According to HSE12s, MgScInAl intermetallic (Pmmm, #47) has an electronic density of states near the Fermi level (within about 0.2 eV) of 0.262 states/eV per atom, a mean Fermi velocity ⟨v$_F$⟩ of 8.612 10⁵ m/s, a Voigt–Reuss–Hill shear modulus of 54.11 GPa, a Hill Young's modulus E$_H$ of 128.6 GPa, a Poisson's ratio from the Hill-averaged bulk and shear moduli of 0.189 and a v$_L$ (polycrystal) of 5.718 km/s. According to MS2, Ti6InSn (P-6m2) has an electronic density of states near the Fermi level (within about 0.2 eV) of 0.829 states/eV per atom.